Simulation summary

Q: What does HSE06//r2SCAN+rVV10 give for the removal of one surface atom as ZrF4(g) on hydroxylated m-ZrO2(001) (7.5 bridging OH nm⁻²) after exchange of 7.5 OH nm⁻² for F (1.07 nm² cell) (remark: not checked against measurements; an upper bound)?
A: The ΔE_removal at the most favorable site found, with any ligands drawn from the surface is 5.01 eV.

Q: What does RPBE//r2SCAN+rVV10 give for the removal of one surface atom as AuCl2(g) on Au(100) + 11.9 Cl/nm² (adsorbed on the bare surface) (1.34 nm² cell) (remark: not checked against measurements; a rebuilt layer, which a real surface needn't reach; an upper bound)?
A: The ΔE_removal at the most favorable site found, with any ligands drawn from the surface is -0.51 eV.

Task: estimate the RPBE//r2SCAN+rVV10 result for the removal of one surface atom as SrF2(g) on SrTiO3(001) (tetragonal, SrO-terminated), starting from the bare surface, with 7.4 O per square nanometre exchanged for 2 F apiece (1.21 nm² cell) (remark: not checked against measurements; a rebuilt layer, which a real surface needn't reach; an upper bound).
Answer: ΔE_removal at the most favorable site found, with any ligands drawn from the surface 3.07 eV

Q: What does RPBE//r2SCAN+rVV10 give for the removal of one surface atom as NH3(g) on AlN(0001) with 1.0 × 10¹⁴ HCl/cm² adsorbed on an initial termination of 75% Al–OH and 25% Al–H2O (1.00 nm² cell) (remark: not checked against measurements; a rebuilt layer, which a real surface needn't reach; an upper bound; the polar slab has an unscreened field; the starting surface has a lower form)?
A: The ΔE_removal at the most favorable site found, with any ligands drawn from the surface is 0.50 eV.

Task: estimate the r2SCAN+rVV10 result for the removal of one surface atom as SiHCl2(g) on Si(111), with one H on each top Si atom, after adsorbing 1.7 HCl per nm² (1.15 nm² cell) (remark: not checked against measurements; a rebuilt layer, which a real surface needn't reach; an upper bound).
Answer: ΔE_removal at the most favorable site found, with any ligands drawn from the surface 2.99 eV

Task: estimate the r2SCAN+rVV10 result for the removal of one surface atom as SiF3(g) on clean 4H-SiC(11-20) after uptake of 11.2 HF/nm² (1.07 nm² cell) (remark: not checked against measurements; a rebuilt layer, which a real surface needn't reach; an upper bound).
Answer: ΔE_removal at the most favorable site found, with any ligands drawn from the surface 4.20 eV

Q: What does RPBE//r2SCAN+rVV10 give for the removal of one surface atom as Nb(g) on Nb(110) + 1.1 H/nm² (adsorbed on the bare surface) (0.92 nm² cell) (remark: not checked against measurements; an upper bound)?
A: The ΔE_removal at the most favorable site found, with any ligands drawn from the surface is 7.80 eV.

Task: estimate the HSE06//r2SCAN+rVV10 result for the removal of one surface atom as GaF3(g) on initially bare GaN(10-10) after substitution of 4.1 N per nm², each by 3 F (0.99 nm² cell) (remark: not checked against measurements; an upper bound).
Answer: ΔE_removal at the most favorable site found, with any ligands drawn from the surface 2.28 eV